Relaxed structures from a DFT study of interstitial C near the interface of nitrided SiO2 on 4H-SiC(11-20)

They can include metastable forms and reference structures, such as a clean host or a free molecule. Learned potentials proposed many of the starting structures, and made any amorphous part.

A periodic cell (C69H4N12O60Si107, charge -1, net moment 1 μB), relaxed in r2SCAN:
252
Lattice="10.6618 0 0 0 10.0772 0 0.2082 1.0451 27.3764" pbc="T T T"
Si 10.162 5.526 0.37
Si 2.632 0.148 0.599
C 2.741 2.114 0.567
Si 8.021 0.41 0.747
Si 0.962 2.868 0.668
Si 6.193 7.82 0.712
C 6.306 9.694 0.71
Si 6.282 2.865 0.787
Si 4.596 5.29 0.797
Si 0.88 7.92 0.826
N 7.861 2.156 0.921
N 0.928 4.594 0.904
N 6.217 4.612 0.908
N 4.621 7.04 0.924
N 9.964 7.197 0.94
N 0.998 9.672 0.903
C 8.973 4.697 2.099
C 3.622 9.66 2.139
Si 0.063 0.27 2.214
Si 5.377 0.27 2.207
C 0.041 2.14 2.166
Si 3.591 2.748 2.208
Si 8.925 2.834 2.171
C 3.593 4.647 2.24
Si 1.824 5.278 2.221
Si 7.215 5.287 2.184
C 7.191 7.181 2.164
Si 3.638 7.756 2.219
Si 8.962 7.8 2.208
C 8.956 9.712 2.185
C 5.356 2.153 2.254
C 1.866 7.172 2.253
Si 2.718 0.226 3.716
Si 8.068 0.268 3.743
C 2.698 2.126 3.738
Si 0.921 2.771 3.734
Si 9.818 5.287 3.688
Si 6.294 7.804 3.735
C 6.286 9.699 3.741
C 8.069 2.166 3.758
Si 6.282 2.782 3.766
C 0.942 4.659 3.772
C 6.295 4.672 3.763
Si 4.508 5.28 3.769
C 4.515 7.182 3.781
C 9.829 7.194 3.775
Si 0.953 7.802 3.776
C 0.938 9.696 3.771
Si 5.395 0.25 5.275
Si 0.06 0.252 5.298
C 0.053 2.146 5.293
C 5.385 2.145 5.297
Si 3.604 2.762 5.278
Si 8.941 2.779 5.289
C 3.609 4.651 5.303
C 8.948 4.665 5.279
Si 1.829 5.284 5.294
Si 7.174 5.291 5.287
C 1.843 7.181 5.314
C 7.176 7.187 5.286
Si 3.62 7.805 5.298
Si 8.951 7.809 5.294
C 3.616 9.695 5.277
C 8.945 9.7 5.293
C 2.719 2.143 6.831
C 8.051 2.149 6.839
Si 0.943 2.769 6.823
Si 6.274 2.772 6.825
C 0.946 4.656 6.84
C 6.279 4.661 6.835
Si 4.502 5.286 6.829
Si 9.833 5.29 6.814
C 4.507 7.183 6.841
C 9.838 7.185 6.838
Si 0.952 7.807 6.834
Si 6.283 7.809 6.816
C 0.949 9.696 6.845
C 6.279 9.698 6.822
Si 2.724 10.327 6.819
Si 8.057 10.332 6.823
C 5.384 2.147 8.364
C 10.717 2.143 8.371
Si 3.608 2.769 8.367
Si 8.94 2.77 8.37
C 3.611 4.658 8.372
C 8.944 4.658 8.366
Si 1.834 5.288 8.365
Si 7.17 5.292 8.36
C 1.844 7.183 8.37
C 7.175 7.185 8.357
Si 3.619 7.809 8.369
Si 8.951 7.808 8.361
C 3.614 9.699 8.369
C 8.947 9.697 8.37
Si 5.391 10.33 8.351
Si 10.723 10.328 8.378
C 2.716 2.145 9.92
C 8.047 2.146 9.918
Si 0.936 2.764 9.907
Si 6.27 2.773 9.892
C 0.944 4.653 9.906
C 6.279 4.662 9.903
Si 4.504 5.291 9.899
Si 9.829 5.285 9.9
C 4.516 7.188 9.913
C 9.845 7.18 9.899
Si 0.961 7.804 9.898
Si 6.292 7.811 9.887
C 0.952 9.694 9.933
C 6.283 9.698 9.887
Si 2.727 10.326 9.911
Si 8.06 10.329 9.902
C 10.709 2.139 11.449
C 5.387 2.157 11.428
C 3.625 4.667 11.441
Si 1.839 5.277 11.431
Si 7.157 5.296 11.436
C 1.856 7.184 11.424
C 7.184 7.192 11.421
Si 8.971 7.809 11.428
C 8.945 9.701 11.448
Si 5.404 10.333 11.413
Si 3.598 2.774 11.457
Si 8.925 2.756 11.464
C 8.93 4.65 11.45
Si 3.637 7.809 11.451
C 3.616 9.706 11.462
Si 10.723 10.318 11.478
C 8.024 2.135 13.046
C 2.671 2.153 13.043
Si 0.896 2.731 13.013
Si 6.257 2.78 12.98
C 0.938 4.635 12.98
C 6.273 4.67 13.017
Si 4.488 5.299 12.998
Si 9.851 5.293 12.957
C 4.56 7.181 13.02
C 9.895 7.18 12.963
Si 1.002 7.798 12.976
Si 6.326 7.807 12.976
C 6.298 9.701 12.954
Si 2.711 10.346 13.008
Si 8.075 10.307 13.011
C 0.957 9.686 13.082
N 2.021 7.116 14.246
N 10.58 2.015 14.33
N 5.231 2.152 14.259
N 3.499 4.635 14.316
N 7.329 7.147 14.28
Si 1.89 5.38 14.411
Si 8.943 7.826 14.44
N 9.014 9.588 14.352
Si 5.352 10.465 14.369
Si 8.996 2.775 14.538
Si 3.65 2.882 14.467
C 9.005 4.677 14.543
Si 7.249 5.387 14.46
Si 3.597 7.83 14.482
C 3.656 9.695 14.487
Si 10.603 10.338 14.561
H 3.148 10.05 15.393
O 6.355 10.124 15.579
O 0.926 5.162 15.73
H 8.418 2.285 15.809
O 6.471 4.928 15.802
O 9.649 7.117 15.752
Si 9.986 5.505 15.911
O 4.191 7.323 15.909
O 3.156 2.524 15.996
O 0.445 9.904 16.076
O 4.169 4.686 17.127
Si 5.753 5.048 17.224
Si 6.409 10.013 17.158
Si 3.35 3.323 17.41
O 9.545 5.045 17.398
Si 4.654 7.592 17.43
O 5.152 9.116 17.623
O 7.789 9.324 17.565
Si 0.541 9.963 17.707
O 6.43 1.407 17.774
O 5.861 6.564 17.76
O 0.423 1.431 18.136
O 1.912 3.581 18.069
O 6.424 3.996 18.242
O 1.962 9.4 18.23
O 4.239 2.504 18.501
O 3.45 7.322 18.471
O 10.089 9.134 18.557
Si 5.847 2.563 18.712
Si 0.97 2.661 19.012
Si 9.89 5.013 18.976
Si 8.533 9.261 18.993
O 0.448 6.039 19.295
Si 2.75 8.501 19.329
O 10.337 3.528 19.431
O 7.889 7.999 19.766
O 8.633 5.476 19.889
O 8.265 10.569 19.916
O 3.928 9.349 20.026
O 6.33 2.332 20.218
O 1.862 2.183 20.264
O 1.792 7.902 20.489
Si 0.664 6.78 20.728
Si 8.44 6.849 20.75
Si 7.215 1.185 20.947
O 9.904 7.409 21.196
O 6.136 10.142 21.417
Si 4.552 9.77 21.453
Si 2.358 1.856 21.756
O 3.724 1.011 21.858
O 1.026 5.696 21.876
O 7.471 6.591 21.998
O 8.08 1.904 22.106
O 1.124 1.061 22.448
O 4.339 8.528 22.453
O 2.697 3.179 22.63
O 9.739 4.02 22.591
O 7.053 4.171 22.89
Si 8.371 3.221 23.016
Si 0.178 5.112 23.139
Si 6.843 5.745 23.25
O 5.303 6.258 23.463
Si 4.974 7.84 23.771
O 10.075 6.277 23.908
O 6.427 8.491 23.998
Si 1.061 10.855 24.047
Si 2.34 3.406 24.2
O 1.224 4.556 24.223
O 2.067 9.646 24.338
O 8.635 2.734 24.542
O 10.197 10.659 24.487
O 7.628 5.948 24.645
O 1.658 2.076 24.815
O 8.872 8.191 25.05
O 7.6 10.48 24.979
O 3.62 3.757 25.097
Si 9.055 6.584 25.112
O 4.059 8.188 25.052
Si 8.932 1.285 25.2
Si 7.432 8.894 25.178
Si 2.83 9.079 25.67
O 0.778 7.205 26.332
Si 4.053 3.997 26.637
O 9.343 5.986 26.588
C 1.601 8.209 26.648
O 6.864 8.411 26.604
O 3.316 10.365 26.644
O 9.163 1.304 26.789
O 5.608 3.478 26.836
H 0.422 3.604 26.81
O 4.122 5.623 26.861
H 5.979 11.093 27.196

A periodic cell (C69H4N12O60Si107, charge +2), relaxed in r2SCAN:
252
Lattice="10.6618 0 0 0 10.0772 0 0.2082 1.0451 27.3764" pbc="T T T"
C 0.537 4.956 0.222
C 2.864 1.934 0.535
Si 1.052 2.28 0.475
Si 2.748 0.025 0.607
Si 9.519 5.684 0.597
Si 8.023 0.409 0.703
Si 6.21 7.827 0.691
C 6.311 9.698 0.705
Si 6.297 2.853 0.761
Si 4.61 5.272 0.76
Si 0.888 7.857 0.779
N 7.887 2.169 0.875
N 6.223 4.606 0.904
N 4.639 7.018 0.901
N 9.899 7.314 0.9
N 1.049 9.595 0.881
C 0.091 2.126 2.08
Si 8.938 2.792 2.129
C 8.943 4.711 2.095
Si 0.088 0.217 2.207
Si 5.412 0.257 2.214
C 5.384 2.144 2.233
Si 3.615 2.684 2.194
C 3.614 4.611 2.216
Si 7.139 5.3 2.219
C 1.874 7.167 2.231
C 7.197 7.19 2.16
Si 3.697 7.74 2.219
Si 8.933 7.897 2.248
C 3.666 9.61 2.161
C 8.96 9.759 2.174
Si 2.017 5.386 2.499
Si 2.746 0.203 3.731
C 2.722 2.104 3.716
C 8.102 2.189 3.727
Si 0.955 2.728 3.703
C 0.921 4.633 3.712
Si 9.812 5.326 3.72
C 6.308 9.704 3.741
Si 8.083 0.289 3.757
Si 6.297 2.768 3.764
C 6.308 4.661 3.77
Si 4.541 5.271 3.808
C 4.527 7.161 3.78
C 9.831 7.217 3.755
Si 0.946 7.82 3.8
Si 6.305 7.813 3.757
C 0.955 9.695 3.755
Si 5.412 0.246 5.293
Si 0.071 0.253 5.309
C 0.072 2.147 5.251
C 5.405 2.142 5.283
Si 3.622 2.744 5.288
Si 8.96 2.781 5.29
C 3.616 4.638 5.294
C 8.959 4.672 5.259
Si 1.851 5.287 5.333
Si 7.182 5.298 5.315
C 1.849 7.175 5.295
C 7.184 7.189 5.283
Si 3.635 7.802 5.316
Si 8.953 7.823 5.316
C 3.631 9.686 5.274
C 8.958 9.71 5.283
C 2.732 2.137 6.817
C 8.067 2.153 6.818
Si 0.957 2.757 6.823
Si 6.288 2.769 6.837
C 0.946 4.648 6.82
C 6.289 4.658 6.829
Si 9.837 5.296 6.83
C 4.514 7.178 6.837
C 9.845 7.188 6.828
Si 6.29 7.811 6.837
C 0.96 9.696 6.832
C 6.291 9.697 6.82
Si 2.736 10.321 6.836
Si 8.067 10.335 6.838
Si 4.513 5.284 6.853
Si 0.956 7.809 6.851
C 0.065 2.141 8.351
C 5.394 2.146 8.354
Si 3.618 2.764 8.381
Si 8.95 2.768 8.378
C 3.616 4.653 8.366
C 8.95 4.657 8.355
Si 1.844 5.287 8.38
Si 7.176 5.292 8.38
C 1.849 7.18 8.36
C 7.181 7.184 8.354
Si 3.625 7.807 8.387
Si 8.954 7.809 8.379
C 3.622 9.695 8.365
C 8.955 9.698 8.363
Si 0.069 10.325 8.39
Si 5.399 10.329 8.368
C 2.723 2.142 9.913
C 8.055 2.145 9.908
Si 0.944 2.76 9.914
Si 6.278 2.771 9.905
C 0.947 4.649 9.896
C 6.283 4.659 9.902
Si 4.51 5.289 9.916
Si 9.833 5.284 9.914
C 4.519 7.185 9.911
C 9.848 7.178 9.895
Si 0.963 7.803 9.91
Si 6.295 7.81 9.904
C 0.957 9.692 9.925
C 6.289 9.697 9.886
Si 2.733 10.323 9.926
Si 8.065 10.328 9.915
C 10.714 2.135 11.44
C 5.392 2.155 11.425
C 8.933 4.648 11.448
C 3.627 4.663 11.44
Si 1.842 5.274 11.443
C 1.858 7.18 11.42
C 7.186 7.189 11.423
Si 8.972 7.807 11.442
C 8.948 9.699 11.445
Si 5.407 10.331 11.427
Si 3.603 2.771 11.47
Si 8.93 2.754 11.474
Si 7.16 5.294 11.454
Si 3.639 7.806 11.467
C 3.62 9.702 11.46
Si 10.725 10.316 11.488
C 8.028 2.133 13.043
C 2.675 2.151 13.04
Si 0.899 2.728 13.02
Si 6.26 2.778 12.992
C 0.938 4.631 12.979
C 6.274 4.667 13.023
Si 4.49 5.297 13.012
Si 9.851 5.29 12.971
C 4.559 7.179 13.025
C 9.894 7.177 12.964
Si 1.001 7.795 12.985
Si 6.325 7.804 12.991
C 6.299 9.699 12.956
Si 2.71 10.344 13.016
Si 8.075 10.306 13.022
C 0.957 9.682 13.076
N 2.02 7.111 14.241
N 10.582 2.007 14.324
N 5.229 2.147 14.258
N 3.498 4.63 14.316
N 7.329 7.142 14.283
N 9.014 9.584 14.349
Si 1.89 5.376 14.421
Si 5.348 10.461 14.379
Si 8.999 2.771 14.548
Si 3.649 2.878 14.481
Si 7.247 5.382 14.482
Si 3.593 7.828 14.498
Si 8.941 7.823 14.451
C 3.651 9.693 14.488
C 9.005 4.673 14.552
Si 10.604 10.331 14.566
H 3.144 10.051 15.394
O 6.343 10.104 15.584
O 0.926 5.156 15.732
H 8.415 2.269 15.81
O 6.463 4.922 15.817
O 9.652 7.114 15.754
Si 9.988 5.503 15.926
O 4.179 7.322 15.922
O 3.141 2.518 15.998
O 0.451 9.872 16.065
O 4.15 4.673 17.128
Si 5.734 5.036 17.241
Si 6.391 10.009 17.167
Si 3.324 3.316 17.421
O 9.548 5.052 17.414
Si 4.637 7.583 17.451
O 5.146 9.104 17.646
O 7.789 9.349 17.562
Si 0.53 9.948 17.7
O 6.398 1.406 17.773
O 5.84 6.551 17.778
O 0.384 1.424 18.088
O 1.882 3.57 18.078
O 6.396 3.985 18.266
O 1.947 9.402 18.251
O 4.202 2.495 18.519
O 3.425 7.312 18.486
O 10.084 9.125 18.566
Si 5.812 2.55 18.721
Si 0.923 2.636 18.986
Si 9.857 4.984 18.996
Si 8.528 9.268 18.986
Si 2.715 8.482 19.342
O 10.292 3.492 19.437
O 0.419 5.989 19.374
O 7.886 7.993 19.738
O 8.585 5.446 19.897
O 8.254 10.552 19.951
O 3.897 9.322 20.056
O 6.283 2.291 20.232
O 1.785 2.116 20.251
O 1.747 7.892 20.509
Si 8.393 6.835 20.72
Si 0.627 6.768 20.778
Si 7.184 1.162 20.958
O 9.844 7.349 21.264
Si 4.527 9.782 21.457
O 6.124 10.1 21.465
Si 2.341 1.814 21.712
O 3.756 1.068 21.832
O 7.359 6.624 21.945
O 1.012 5.737 21.988
O 8.031 1.922 22.129
O 1.191 0.921 22.454
O 4.178 8.607 22.525
O 2.603 3.165 22.586
O 9.62 4.129 22.643
O 6.923 4.184 22.848
Si 8.264 3.27 22.998
Si 10.799 5.12 23.2
Si 6.714 5.762 23.152
O 5.187 6.282 23.438
Si 4.8 7.834 23.782
Si 0.994 10.81 24.037
O 10.15 6.279 24.117
O 6.193 8.562 24.1
Si 2.309 3.345 24.155
O 1.144 4.444 24.278
O 10.096 10.783 24.4
O 7.534 5.983 24.544
O 8.508 2.825 24.559
O 1.767 9.502 24.567
O 1.729 1.972 24.793
O 8.748 8.296 24.821
Si 8.895 6.703 24.988
O 7.482 10.568 24.978
Si 8.833 1.36 25.143
O 3.593 3.725 25.067
O 3.841 8.041 25.097
Si 7.321 8.983 25.125
Si 2.755 9.044 25.742
Si 4.101 3.918 26.573
O 9.068 6.329 26.578
O 6.944 8.433 26.609
O 3.391 10.301 26.627
O 9.136 1.295 26.74
H 0.492 2.852 26.704
O 5.665 3.466 26.791
O 1.79 8.274 26.827
O 4.107 5.541 26.883
H 5.986 11.098 27.189
N 1.354 5.054 27.346

A periodic cell (C69H4N12O60Si107, charge +1, net moment 1 μB), relaxed in r2SCAN:
252
Lattice="10.6618 0 0 0 10.0772 0 0.2082 1.0451 27.3764" pbc="T T T"
Si 2.692 0.08 0.625
C 2.842 2.016 0.587
Si 8.023 0.409 0.717
Si 1.149 2.665 0.735
C 0.795 4.736 0.676
Si 9.76 5.535 0.664
Si 6.2 7.817 0.706
C 6.312 9.692 0.702
Si 6.283 2.857 0.774
Si 4.603 5.276 0.777
Si 0.909 7.84 0.773
N 7.87 2.166 0.891
N 6.222 4.607 0.901
N 4.628 7.024 0.906
N 9.936 7.244 0.896
N 1.026 9.6 0.86
C 0.05 2.111 2.096
C 8.917 4.691 2.128
Si 0.084 0.207 2.184
Si 5.398 0.25 2.212
C 5.386 2.136 2.249
Si 3.638 2.721 2.237
Si 8.909 2.798 2.156
C 3.608 4.619 2.221
Si 1.858 5.26 2.193
Si 7.143 5.295 2.22
C 1.868 7.145 2.211
C 7.193 7.182 2.163
Si 3.656 7.728 2.219
Si 8.949 7.848 2.216
C 3.645 9.622 2.153
C 8.959 9.731 2.168
Si 2.732 0.202 3.725
Si 8.075 0.265 3.749
C 2.708 2.106 3.728
C 8.088 2.166 3.742
Si 0.941 2.753 3.734
C 0.93 4.64 3.71
Si 9.816 5.298 3.727
Si 6.294 7.8 3.749
C 0.947 9.682 3.744
C 6.297 9.692 3.739
Si 6.29 2.768 3.773
C 6.287 4.659 3.77
Si 4.502 5.266 3.78
C 4.516 7.161 3.775
C 9.828 7.196 3.752
Si 0.958 7.787 3.762
Si 0.066 0.236 5.293
Si 5.401 0.238 5.285
C 0.06 2.132 5.264
C 5.392 2.133 5.289
Si 3.61 2.746 5.291
Si 8.949 2.769 5.294
C 3.603 4.634 5.292
C 8.947 4.657 5.27
Si 1.829 5.271 5.281
Si 7.168 5.287 5.303
C 1.841 7.166 5.286
C 7.177 7.179 5.281
Si 3.622 7.791 5.302
Si 8.95 7.805 5.3
C 3.621 9.68 5.272
C 8.95 9.694 5.281
C 2.722 2.129 6.822
C 8.056 2.14 6.824
Si 0.948 2.756 6.822
Si 6.277 2.762 6.833
C 0.943 4.644 6.813
C 6.277 4.65 6.829
Si 4.498 5.275 6.836
Si 9.833 5.283 6.824
C 4.505 7.171 6.832
C 9.838 7.176 6.825
Si 0.952 7.795 6.83
Si 6.282 7.8 6.826
C 0.952 9.684 6.827
C 6.282 9.688 6.818
Si 2.727 10.313 6.826
Si 8.059 10.322 6.829
C 5.385 2.137 8.356
C 10.718 2.133 8.354
Si 3.609 2.758 8.374
Si 8.941 2.759 8.373
C 3.608 4.646 8.363
C 8.942 4.648 8.357
Si 1.833 5.277 8.362
Si 7.167 5.282 8.369
C 1.841 7.171 8.354
C 7.173 7.175 8.351
Si 3.617 7.798 8.374
Si 8.948 7.798 8.366
C 3.614 9.687 8.363
C 8.947 9.688 8.361
Si 5.391 10.32 8.359
Si 10.723 10.316 8.378
C 2.715 2.134 9.913
C 8.046 2.136 9.908
Si 0.935 2.753 9.907
Si 6.269 2.763 9.898
C 0.94 4.642 9.893
C 6.275 4.652 9.899
Si 4.5 5.28 9.904
Si 9.826 5.275 9.905
C 4.512 7.177 9.906
C 9.841 7.17 9.891
Si 0.957 7.794 9.897
Si 6.288 7.801 9.893
C 0.95 9.684 9.922
C 6.281 9.688 9.883
Si 2.725 10.315 9.916
Si 8.058 10.319 9.906
C 5.384 2.147 11.424
C 10.706 2.128 11.439
C 8.925 4.64 11.445
C 3.62 4.656 11.436
Si 1.834 5.267 11.432
Si 7.152 5.286 11.444
C 1.851 7.174 11.415
C 7.179 7.182 11.418
Si 8.966 7.799 11.431
C 8.942 9.691 11.442
Si 5.4 10.323 11.418
Si 8.922 2.746 11.466
Si 3.594 2.764 11.462
Si 3.631 7.798 11.455
C 3.613 9.695 11.457
Si 10.719 10.308 11.48
C 2.667 2.144 13.039
C 8.02 2.126 13.04
Si 0.892 2.721 13.012
Si 6.251 2.771 12.985
C 0.931 4.625 12.975
C 6.266 4.661 13.018
Si 4.482 5.29 13.002
Si 9.844 5.283 12.961
C 4.553 7.172 13.017
C 9.888 7.17 12.959
Si 0.995 7.788 12.976
Si 6.319 7.797 12.98
C 6.293 9.692 12.953
Si 2.705 10.337 13.009
Si 8.069 10.299 13.014
C 0.951 9.676 13.077
N 2.013 7.105 14.239
N 10.574 2.004 14.322
N 5.223 2.142 14.258
N 3.491 4.625 14.312
N 7.322 7.137 14.278
N 9.008 9.579 14.347
Si 1.881 5.37 14.413
Si 8.935 7.817 14.441
Si 5.344 10.456 14.373
Si 8.991 2.765 14.54
Si 3.641 2.873 14.473
C 8.996 4.668 14.544
Si 7.239 5.378 14.47
Si 3.588 7.821 14.484
C 3.648 9.686 14.484
Si 10.597 10.329 14.564
H 3.139 10.042 15.391
O 6.345 10.111 15.581
O 0.916 5.151 15.729
O 9.644 7.109 15.749
H 8.41 2.268 15.806
O 6.458 4.924 15.811
Si 9.976 5.497 15.914
O 4.182 7.313 15.908
O 3.135 2.518 15.996
O 0.436 9.893 16.077
O 4.147 4.675 17.126
Si 5.731 5.039 17.232
Si 6.389 10.009 17.163
Si 3.322 3.317 17.414
O 9.525 5.043 17.401
Si 4.633 7.585 17.434
O 5.138 9.107 17.63
O 7.78 9.342 17.575
Si 0.522 9.968 17.71
O 6.398 1.403 17.779
O 5.833 6.553 17.774
O 0.376 1.44 18.119
O 1.886 3.576 18.08
O 6.395 3.987 18.257
O 1.949 9.432 18.252
O 4.202 2.496 18.512
O 3.413 7.325 18.463
O 10.077 9.139 18.574
Si 5.811 2.555 18.717
Si 0.926 2.658 19.005
Si 9.85 5.011 18.981
Si 8.521 9.278 19
O 0.404 6.041 19.312
Si 2.726 8.501 19.328
O 10.304 3.531 19.446
O 7.871 8.014 19.769
O 8.588 5.476 19.896
O 8.252 10.575 19.948
O 3.921 9.313 20.05
O 6.281 2.31 20.23
O 1.791 2.153 20.274
O 1.756 7.914 20.491
Si 0.629 6.793 20.729
Si 8.399 6.854 20.743
Si 7.183 1.183 20.959
O 9.862 7.384 21.239
Si 4.536 9.773 21.461
O 6.125 10.121 21.459
Si 2.34 1.828 21.738
O 3.733 1.039 21.834
O 1.01 5.724 21.9
O 7.41 6.624 21.996
O 8.025 1.94 22.129
O 1.165 0.981 22.481
O 4.236 8.586 22.523
O 2.646 3.156 22.626
O 9.628 4.13 22.612
O 6.951 4.205 22.91
Si 8.283 3.275 23.013
Si 10.799 5.148 23.133
Si 6.774 5.785 23.233
O 5.245 6.302 23.51
Si 4.869 7.869 23.814
O 10.155 6.325 24.022
O 6.29 8.569 24.073
Si 0.993 10.849 24.07
Si 2.298 3.376 24.182
O 1.155 4.504 24.21
O 10.1 10.733 24.424
O 1.863 9.585 24.538
O 8.564 2.814 24.556
O 7.61 5.995 24.617
O 1.623 2.059 24.846
O 8.812 8.295 24.926
O 7.513 10.562 25.027
O 3.579 3.733 25.093
Si 8.994 6.701 25.051
O 3.925 8.145 25.118
Si 8.864 1.355 25.176
Si 7.368 8.971 25.169
Si 2.804 9.123 25.759
H 0.456 5.038 26.191
Si 4.071 3.971 26.602
O 9.354 6.239 26.572
O 6.923 8.408 26.618
O 3.4 10.409 26.628
O 9.173 1.343 26.765
O 5.627 3.476 26.813
O 1.823 8.334 26.788
N 1.123 4.921 26.944
O 4.108 5.592 26.865
H 5.978 11.091 27.192
